Computed values

With a mean-field microkinetic model on RPBE//rev-vdW-DF2 (worse than guessing on published processes), we obtain for two-step thermal ALD of Ru on Ru(0001), with a Ru(C5H4Et)2 dose followed by an O2 dose (doses: 10 Pa for 2 s then 100 Pa for 10 s, with 5 s purges) (remark: this model missed its lab check; the model has no sink for the precursor's carbon, so any that stays limits growth; no growth of Ru, with solid RuO2 favoured; that may be false, as this functional puts deposition too far uphill) a net Ru atom uptake per ALD cycle at 100 °C of 0.00 atoms/nm², a net Ru atom uptake per ALD cycle at 200 °C of 0.00 atoms/nm² and a net Ru atom uptake per ALD cycle at 300 °C of 0.00 atoms/nm².